Crystal  Space group  Theory  Remark  Conduction-band effective mass [m0]
Sb₂Te₅  Fdd2  HSE06  -  0.53
GaAlSc₂N₄  R3m  vdW-DF3-opt1  -  0.38
BiLi₂NaBr₆  R3  PBEsol  -  0.84
CdZn₃O₂SeS  P1  r²SCAN+D3(BJ)-ATM  -  0.14
ilmenite-type PbCaO₃  -  r²SCAN+rVV10  -  0.37
HfLa₂MgO₆  R3  HSE06  doubtful  1.55
MgLiRbS₂  I-4m2  LDA  -  0.29
Ba₂SeS₅  C2  r2SCAN  -  0.80
AgAl2S3I  Cm  LDA  -  0.23
AlAuSeS  P2  r2SCAN  -  0.34
NaGaSnS4  I-4  r²SCAN+SOC  -  0.42
Mg3Zn2S2SeTe2  Cm  r2SCAN  -  0.21
Mg₂CaH₆  P4/mmm  EV93  -  0.58
Rb₆OTe₂  P-3m1  HSE06  -  0.29
Ga₄InP₂As₃  R3m  TASK  -  0.11
YBr2Cl  P1  rVV10  doubtful  1.67